Simulation summary

1. Cu2ZrS3 (copper zirconium sulfide) (C2/m), (110) surface, 10.9-Å-thick slab: PBEsol computed E_gap 0.72 eV
2. Mo-Ir compound MoIr3 (P63/mmc), substitutional silver impurity at the molybdenum site (Ag_Mo), 1-in-6 replacement: r2SCAN electronic DOS in a window of about ±0.4 eV centered on the Fermi energy 0.585 states/eV per atom
3. Ta5Nb2C7 (tantalum niobium carbide) (R-3m), substitutional boron impurity at the carbon site (B_C) (site 2 of 4), doped with 14.3% boron: rev-vdW-DF2 electronic DOS in a window of about ±0.4 eV centered on the Fermi energy 0.332 states/eV per atom
4. Zr-Ta-W compound ZrTa3W8 (P3m1): HSE06 average volume per atom 17.6 Å3/atom
5. monoclinic yttrium orthoniobate, substitutional tellurium impurity at the niobium site (Te_Nb), 1-in-8 replacement: PBEsol energy of substitution 7.02 eV
6. ScNi8P2 (scandium nickel phosphide) (C2/m), (001) surface, 20.2-Å-thick slab: r2SCAN electronic DOS in a window of about ±0.2 eV centered on the Fermi energy 0.673 states/eV per atom
7. AlB2-type hafnium diboride, substitutional sodium impurity at the hafnium site (Na_Hf), 1-in-8 replacement: HSE06 electronic DOS in a window of about ±0.4 eV centered on the Fermi energy 0.113 states/eV per atom
8. TeSe5 (C2), (100) surface, 5.3 Å film: r2SCAN E_vac − E_CBM 5.41 eV
9. HgCd3SeTe3 (P3m1), substitutional arsenic impurity at the tellurium site (As_Te) (next to 4 Cd), 1-in-12 replacement: PBEsol+D3 (remark: doubtful: it includes the strain energy of another functional's geometry) energy of substitution 1.14 eV
10. Sc-Ru-Au compound Sc5Ru4Au (P4/mmm): PBEsol computed E_gap 0.00 eV
11. Li2PdBr6 (lithium palladium bromide) (P-31m): vdW-DF2 frequency of the lowest Γ-point optical mode (negative values denote imaginary frequencies) 46.70 cm-1
12. Sr3PbO5 (strontium lead oxide) (P-43m): MS1 ΔHf -2.14 eV per atom
13. La-Au-Ag-Al compound LaAu2AgAl2 (P-3m1), (11-20) surface, 11.0-Å-thick slab: HSE06 electronic DOS in a window of about ±0.2 eV centered on the Fermi energy 0.404 states/eV per atom
14. K2CdCl4 (potassium cadmium chloride) (C2/m), (100) surface, 22.9-Å-thick slab: HSE06 E_vac − E_VBM 6.97 eV
15. La-Y-Rh-Cu compound LaYRhCu (F-43m): r2SCAN ΔHf -0.47 eV per atom
16. Cs2SrZn2Se4 (cesium strontium zinc selenide) (C2/m), (010) surface, 4.2-Å-thick slab: PBEsol E_vac − E_VBM 4.32 eV